{"compound": "amorphous oxide with a metal composition of In:Ga:Zn = 1:1:4", "system": "Zn atom (bonded to 4 O; 2.40 Å from the defect) at an O vacancy (charge +2; the missing O was bonded to 1 In and 3 Zn; nearest metals Zn at 2.4 Å, Zn at 2.4 Å, Zn at 2.4 Å, In at 2.6 Å and Zn at 3.1 Å)", "method": "LAK on r2SCAN geometries", "remark": "such values missed their lab check; a learned potential made the glass; includes a lasting rearrangement of the glass", "quadrupole coupling C_Q of ⁶⁷Zn [MHz]": 26.5}
{"compound": "amorphous InGaZnO4 with a low mass density of 5.53 g cm⁻³", "system": "Zn atom (bonded to 4 O at 1.87 to 2.13 Å), defect-free, quenched sample 3", "method": "HSE06 on r2SCAN geometries", "remark": "such values missed their lab check; a learned potential made the glass", "quadrupole coupling C_Q of ⁶⁷Zn [MHz]": 24.6}
{"compound": "amorphous oxide with a metal composition of In:Ga:Zn = 1:3:2", "system": "Zn atom (bonded to 4 O at 1.92 to 2.20 Å), defect-free, quenched sample 1", "method": "HSE06 on r2SCAN geometries", "remark": "such values missed their lab check; a learned potential made the glass", "quadrupole coupling C_Q of ⁶⁷Zn [MHz]": 27.8}
{"compound": "amorphous oxide with a metal composition of In:Ga:Zn = 4:2:3", "system": "Zn atom (bonded to 3 O; to 4 O without the defect; 1.63 Å from the defect) at an O vacancy (charge 0; the missing O was bonded to 1 In, 1 Ga and 1 Zn; nearest metals Ga at 1.5 Å, Zn at 1.6 Å, In at 2.1 Å, In at 3.2 Å and In at 3.4 Å)", "method": "LAK on r2SCAN geometries", "remark": "such values missed their lab check; a learned potential made the glass", "quadrupole coupling C_Q of ⁶⁷Zn [MHz]": 23.7}
{"compound": "amorphous indium-zinc oxide (1:1 In:Zn)", "system": "Zn atom (bonded to 4 O at 1.95 to 2.04 Å) (the higher in coupling of 2 such), defect-free, quenched sample 1", "method": "r2SCAN with semicore states", "remark": "such values missed their lab check; a learned potential made the glass", "quadrupole coupling C_Q of ⁶⁷Zn [MHz]": 25.9}
{"compound": "amorphous oxide with a metal composition of In:Ga:Zn = 3:1:2", "system": "Zn atom (bonded to 4 O; to 5 O without the defect; 3.88 Å from the defect) at an O vacancy (charge +2; the missing O was bonded to 2 In, 1 Ga and 1 Zn; nearest metals In at 2.1 Å, In at 2.3 Å, Ga at 2.4 Å, Zn at 2.9 Å and Ga at 3.3 Å)", "method": "r²SCAN", "remark": "such values missed their lab check; a learned potential made the glass; includes a lasting rearrangement of the glass", "quadrupole coupling C_Q of ⁶⁷Zn [MHz]": -18.4, "field-gradient asymmetry η": 0.83}
{"compound": "amorphous Ga-Zn oxide (Ga:Zn = 1:5)", "system": "Zn atom (bonded to 4 O; 3.98 Å from the defect) at an O vacancy (charge 0; the missing O was bonded to 4 Zn; nearest metals Zn at 1.5 Å, Zn at 1.6 Å, Zn at 2.3 Å, Zn at 2.4 Å and Zn at 3.6 Å)", "method": "HSE06 on r2SCAN geometries", "remark": "such values missed their lab check; a learned potential made the glass", "quadrupole coupling C_Q of ⁶⁷Zn [MHz]": 29.6}
{"compound": "amorphous oxide with a metal composition of In:Ga:Zn = 1:2:1", "system": "Zn atom (bonded to 4 O; 3.06 Å from the defect) at an O vacancy (charge 0; the missing O was bonded to 3 In and 1 Ga; nearest metals In at 1.3 Å, Ga at 2.0 Å, In at 2.4 Å, In at 2.5 Å and Zn at 3.1 Å)", "method": "HSE06 on r2SCAN geometries", "remark": "such values missed their lab check; a learned potential made the glass; the sign means little, as η is near 1", "quadrupole coupling C_Q of ⁶⁷Zn [MHz]": 18.9}
{"compound": "amorphous oxide with a metal composition of In:Ga:Zn = 2:1:2", "system": "Zn atom (bonded to 5 O; 2.46 Å from the defect) at interstitial H (charge +1; as a hydroxyl; nearest metals Ga at 2.3 Å, Zn at 2.5 Å, In at 2.5 Å, Ga at 2.6 Å and Zn at 2.9 Å)", "method": "r²SCAN", "remark": "such values missed their lab check; a learned potential made the glass", "quadrupole coupling C_Q of ⁶⁷Zn [MHz]": 18.9, "field-gradient asymmetry η": 0.43}
{"compound": "amorphous indium-zinc oxide (1:3 In:Zn)", "system": "Zn atom (bonded to 4 O; 2.92 Å from the defect) at an O vacancy (charge +2; the missing O was bonded to 2 In and 1 Zn; nearest metals In at 2.3 Å, Zn at 2.3 Å, In at 2.7 Å, Zn at 2.8 Å and Zn at 2.9 Å)", "method": "LAK on r2SCAN geometries", "remark": "such values missed their lab check; a learned potential made the glass", "quadrupole coupling C_Q of ⁶⁷Zn [MHz]": -23.5}
{"compound": "amorphous gallium-zinc oxide (1:2 Ga:Zn)", "system": "Zn atom (bonded to 5 O and 1 H; to 5 O without the defect; 1.80 Å from the defect) at interstitial H (charge -1; as H on metal; nearest metals Ga at 1.6 Å, Zn at 1.8 Å, Zn at 2.8 Å, Ga at 2.9 Å and Ga at 2.9 Å)", "method": "r²SCAN", "remark": "such values missed their lab check; a learned potential made the glass; usually not the lowest form at this charge", "quadrupole coupling C_Q of ⁶⁷Zn [MHz]": -7.1, "field-gradient asymmetry η": 0.89}
{"compound": "amorphous oxide with a metal composition of In:Ga:Zn = 2:1:3", "system": "Zn atom (bonded to 4 O; 3.66 Å from the defect) at an O vacancy holding one H (charge -1; as H on metal; the missing O was bonded to 1 In and 2 Zn; nearest metals Zn at 1.9 Å, Zn at 2.2 Å, In at 2.4 Å, In at 2.8 Å and Zn at 3.1 Å)", "method": "LAK on r2SCAN geometries", "remark": "such values missed their lab check; a learned potential made the glass; it may ionize in a larger cell; metals trap two of the electrons, and in HSE06 such forms are almost never as stable as charge +1", "quadrupole coupling C_Q of ⁶⁷Zn [MHz]": 28.8}
{"compound": "amorphous oxide with a metal composition of In:Ga:Zn = 1:3:6", "system": "Zn atom (bonded to 5 O; 3.16 Å from the defect) at an O vacancy (charge +2; the missing O was bonded to 1 In, 1 Ga and 1 Zn; nearest metals Ga at 2.3 Å, Zn at 2.4 Å, In at 2.5 Å, Ga at 2.7 Å and Zn at 3.2 Å)", "method": "HSE06 on r2SCAN geometries", "remark": "such values missed their lab check; a learned potential made the glass", "quadrupole coupling C_Q of ⁶⁷Zn [MHz]": 17.3}
{"compound": "amorphous oxide with a metal composition of In:Ga:Zn = 1:1:2", "system": "Zn atom (bonded to 4 O at 1.92 to 2.14 Å), defect-free, quenched sample 2", "method": "HSE06 on r2SCAN geometries", "remark": "such values missed their lab check; a learned potential made the glass", "quadrupole coupling C_Q of ⁶⁷Zn [MHz]": 30.1}
{"compound": "amorphous In-Ga-Zn oxide (In:Ga:Zn = 10:1:1)", "system": "Zn atom (neighbours O at 1.87, 1.91, 1.96 and 2.12 Å; nearest metal In at 3.01 Å; 2.76 Å from the defect) at interstitial H (charge +1; as a hydroxyl; nearest metals In at 2.5 Å, In at 2.6 Å, Zn at 2.8 Å, In at 3.1 Å and Ga at 3.3 Å)", "method": "LAK on r2SCAN geometries", "remark": "such values missed their lab check; a learned potential made the glass; the sign means little, as η is near 1", "quadrupole coupling C_Q of ⁶⁷Zn [MHz]": 25.7, "field-gradient asymmetry η": 0.92}
{"compound": "amorphous oxide with a metal composition of In:Ga:Zn = 1:4:1", "system": "Zn atom (bonded to 4 O; to 5 O without the defect; 3.24 Å from the defect) at interstitial H (charge -1; as H on metal; nearest metals Ga at 1.6 Å, Ga at 2.9 Å, Ga at 3.1 Å, In at 3.2 Å and In at 3.2 Å)", "method": "r²SCAN", "remark": "such values missed their lab check; a learned potential made the glass; usually not the lowest form at this charge; includes a lasting rearrangement of the glass", "quadrupole coupling C_Q of ⁶⁷Zn [MHz]": 16.7, "field-gradient asymmetry η": 0.45}
{"compound": "amorphous indium-zinc oxide (5:1 In:Zn)", "system": "Zn atom (bonded to 4 O at 1.88 to 2.14 Å), defect-free, quenched sample 2", "method": "r²SCAN", "remark": "such values missed their lab check; a learned potential made the glass; the sign means little, as η is near 1", "quadrupole coupling C_Q of ⁶⁷Zn [MHz]": -23.0, "field-gradient asymmetry η": 0.95}
{"compound": "amorphous Ga-Zn oxide (Ga:Zn = 5:1)", "system": "Zn atom (neighbours O at 1.86, 1.94 and 1.95 Å; nearest metal Ga at 3.13 Å; 2.93 Å from the defect) at interstitial H (charge +1; as a hydroxyl; nearest metals Ga at 2.5 Å, Ga at 2.5 Å, Zn at 2.6 Å, Zn at 2.9 Å and Ga at 3.1 Å)", "method": "r²SCAN", "remark": "such values missed their lab check; a learned potential made the glass", "quadrupole coupling C_Q of ⁶⁷Zn [MHz]": 43.4, "field-gradient asymmetry η": 0.62}
{"compound": "amorphous indium-zinc oxide (2:1 In:Zn)", "system": "Zn atom (bonded to 4 O at 1.97 to 2.07 Å), defect-free, quenched sample 2", "method": "HSE06 on r2SCAN geometries", "remark": "such values missed their lab check; a learned potential made the glass", "quadrupole coupling C_Q of ⁶⁷Zn [MHz]": -18.2}